Calculated properties

Formula  System  Theory  Remark  Transition-state destabilization relative to the clean surface, both energies referenced to the gas (positive = less stable) [eV]
ALD surface step Ir(CH2CHCH2)(CO)3* + O* → Ir(CH2CCH2)(CO)3* + OH* on Ir(211) with 7.7 nm⁻² of preadsorbed O  cell cross-section 1.82 nm^2  r2SCAN+rVV10//rev-vdW-DF2  the same calculation in rev-vdW-DF2 missed its lab check on clean surfaces' barriers; the barrier may be too high, as the path starts above the reactants' lowest state; the clean surface was searched harder than the layer; the clean surface's cell may differ in width; the clean surface's value is doubtful  4.03
CH3CH2OH* → CH2CH2OH* + H* on acac-precovered Ru(0001) (2.5 acac/nm²)  1.59 nm² cell, acac: acetylacetonate  r2SCAN+rVV10//rev-vdW-DF2  the same calculation in rev-vdW-DF2 missed its lab check on clean surfaces' barriers; the clean surface's cell may differ in width  0.10
reaction Si2Cl6* → 2 SiCl3* on Si-terminated tetragonal MoSi2(112) precovered with 16.9 Si per nm²  cell cross-section 1.24 nm^2  r2SCAN+rVV10//rev-vdW-DF2  the same calculation in rev-vdW-DF2 missed its lab check on clean surfaces' barriers; the layer has a lower arrangement that the search missed; the surface itself rearranges; counts from the reactant's rearranged layer; a lower path, on which other bonds change too, may exist; the clean surface's value is doubtful; DFT didn't follow the whole path  0.17
reaction Nb(CH3)3Cl2* → Nb(CH2)(CH3)2Cl2* + H* on Si-terminated NbSi2(10-12) precovered with 6.5 CH3 per nm²  cell cross-section 1.53 nm^2  optB88-vdW//rev-vdW-DF2  the same calculation in rev-vdW-DF2 missed its lab check on clean surfaces' barriers; the barrier may be far too high, as the path may not begin at the reactant's lowest pose; the saddle has no imaginary mode on a rigid slab; the surface itself rearranges; the layer rearranges into a higher form than its reference, and a lower one may exist; may include a further rebuilding of the surface; it binds differently on the clean surface  1.53